Ca4AuN2 in Cmcm / DFT (r2SCAN) / width of hyperbolic range 0.46 eV / mean interband ε2 from 800 to 2500 nm 3.6
Am2ClF6 in C2/m / hybrid DFT (HSE06) / computed least direct gap 0.38 eV
Rb2MnBr3Cl in Ama2 / r2SCAN+U+rVV10 / mean electron mass 0.39 electron masses
CaCu3Al2 in Cmmm / DFT (r2SCAN) / absorption of a small sphere in water (400 to 700 nm) 25 μm²/μm³ / absorption of a small sphere in water (700 to 1350 nm) 4.3 μm²/μm³
C8H12N2S4 in P21/c / r2SCAN+rVV10 / energy of formation 0.0 eV per atom
Sr2Cu3AgSn4 in P-4m2 / DFT (r2SCAN) / states at the Fermi level per eV per atom of its element (Sr 4d) 0.35 / states at the Fermi level per eV per atom of its element (Cu 3d) 0.12 / states at the Fermi level per eV per atom of its element (Ag 4d) 0.082 / states at the Fermi level per eV per atom of its element (Sn 5s) 0.065 / states at the Fermi level per eV per atom of its element (Sn 5p) 0.51
Cs3Rb2NaBr6 in C2/m / r2SCAN+rVV10 / mean Bader basin volume (Cs) 40.3 Å³ / mean Bader basin volume (Rb) 29.3 Å³ / mean Bader basin volume (Na) 11.0 Å³ / mean Bader basin volume (Br) 47.9 Å³
K4PbSi2Se6 in C2 / r2SCAN+rVV10 / energy of formation -1.1 eV per atom
CoNiPdPt in I-4m2 / DFT (r2SCAN) / colour CIELAB (L*) 87 / colour CIELAB (a*) -1 / colour CIELAB (b*) 2 / colour CIELAB (C*) 2
C10H10N4O2S2 in P-1 / r2SCAN + SOC / valence spin splitting 0.00 meV / valence spin splitting coefficient α 0.00 eV Å / conduction spin splitting 0.00 meV / conduction spin splitting coefficient α 0.00 eV Å
AgGaSnSe4 in I-4, 119Sn Mössbauer spectrum / r2SCAN+rVV10 / isomer shift against CaSnO3 or SnO2 (Sn) 1.65 mm/s / quadrupole splitting (Sn) -0.21 mm/s / field gradient Vzz (Sn) 2.56 ×10²¹ V/m² / field gradient's asymmetry (Sn) 0.00
Cs4Tl2O in R-3m / DFT (r2SCAN) / electrons per atom (filled shells, O 2p) 5.4 / band centre from the Fermi level (filled shells, O 2p) -1.99 eV